Simulation summary

Calculations on AsInSeZn (R3m) with r²SCAN+rVV10 yield an energy of the cheapest swap of two unlike atoms of 0.24 eV.
Calculations on NNiTi3 (Cmcm) with r2SCAN yield a bulk modulus of 192 GPa.
Calculations on AgMg15O48Si16 (Cmm2) with HSEsol yield a density of 4.36 g/cm³ and an energy above competing phases of 216 meV/atom.
Calculations on Ba2F5 (R-3m) with HSE06 yield a calculated least direct gap of 3.25 eV.
With r2SCAN, we obtain for the (111) surface plane of Co3FeGa4 (P4/mmm) a surface energy of 1.7 J/m².
With r²SCAN+rVV10, we obtain for CuGa3Zr2 (Cm) an elongation of the equilibrium shape of 1.01, a flatness of the equilibrium shape of 1.04, a mean surface energy of the equilibrium shape of 1.91 J/m², a formation energy of a 5 nm particle of -0.364 eV per atom and a sphericity of the equilibrium shape of 0.96.
With r²SCAN+rVV10, we obtain for InSn3Bi (P21/m) a calculated band gap of 0.0 eV.
Calculations on the (11-20) surface plane of IrMn3Ta2 (P63/mmc) with r2SCAN yield a surface energy of 2.5 J/m².
With HSE06, we obtain for a neutral O monovacancy (V_O) in spinel magnesium gallate (O-rich) a defect formation energy of 5.7 eV.
Calculations on lanthanum oxybromide (P4/nmm) with r²SCAN+U, at the ground state's structure yield an estimated depth of Ce³⁺'s 5d level below the conduction band of 0.58 eV.
Calculations on the (331) surface plane of Cu6LuO8 (Fm-3m) with r²SCAN+U+rVV10 yield a surface energy of 1.2 J/m².
With r2SCAN, we obtain for Cl4HTl3 (Pmn21) a density of 4.76 g/cm³, an energy above competing phases of 52 meV/atom and a cohesive energy of 2.69 eV/atom.
Calculations on the (401) surface plane of Fe5Ni3 (Cmmm) with r2SCAN yield a work function of 4.9 eV.
Calculations on Nb2Pd3Se8 (Pbam) with G0W0 with spin-orbit coupling yield a calculated band gap of 0.9 eV.
Calculations on Ga2Mg2Se5 (P-3m1) with r²SCAN+rVV10 yield a bulk modulus of 40 GPa.
Calculations on barium trisulfide (P-421m) with HSE06 yield a complexity factor of the holes in HSE06 of 0.9, a hole mass in HSE06, in the lightest direction of 1.37 mₑ, a hole mass in HSE06, in the heaviest direction of 1.80 mₑ, a least vertical distance from the holes' band to the next, near its edge, in HSE06 of 0.04 eV, an assured complexity factor of the holes in HSE06 of 0.9 and an assured density-of-states mass of the holes in HSE06 of 1.54 mₑ.